Calculated properties

compound, system, functional, remark, result
Ta at the fcc Ir Σ5 (210)[001] symmetric tilt GB, areal solute density 1/0.83 nm⁻², r²SCAN, not checked against measurements; the fracture surfaces are metastable, "E_seg^FS (substitutional site in bulk Ir → most stable site on either fracture surface, negative = bound) -0.31 eV"
sulfur at the coincidence-lattice interface of iridium (111) with the titanium-terminated (111) face of TiN, "1 solute per 1.02 nm², 16:13 surface unit cell match, twist angle 13.9°, TiN strain 0.8% and 0.8%", r²SCAN, "not checked against measurements; an idealized interface, with no sites tried inside the TiN; the conductor would break within itself first", "surface segregation energy, substitutional solute in bulk Ir to the Ir fracture surface, negative if bound -5.03 eV"
thorium at the coincidence-lattice interface of iridium (111) with the tantalum-terminated (0001) face of WC-type TaN, "1 solute per 1.02 nm², 16:13 surface unit cell match, twist angle 13.9°, TaN strain 2.7% and 2.7%", r²SCAN, "not checked against measurements; an idealized interface, with no sites tried inside the TaN; the host has moments that may be an artifact; the conductor would break within itself first", "surface segregation energy, substitutional solute in bulk Ir to the TaN fracture surface, negative if bound -1.74 eV"
Si at the coincidence interface of Ir(111) with β-Si3N4(0001), "one solute atom per 1.60 nm², matched at 25:3 surface cells, rotated by 30°, Si3N4 strained by 3.2% and 3.2%", r²SCAN, "not checked against measurements; an idealized interface, with no sites tried inside the Si3N4; includes a transfer of charge that parted faces wouldn't have", "surface segregation energy, substitutional solute in bulk Ir to the Si3N4 fracture surface, negative if bound 0.53 eV"
Si at the coincidence interface of Ir(111) with Si-terminated 3C-SiC(111), "1 solute per 0.77 nm², 4:3 surface unit cell match, twist angle 30°, SiC strain 1.9% and 1.9%", r²SCAN, "not checked against measurements; an idealized interface, with no sites tried inside the SiC; the conductor would break within itself first; includes a transfer of charge that parted faces wouldn't have", "surface segregation energy, substitutional solute in bulk Ir to the SiC fracture surface, negative if bound -0.44 eV"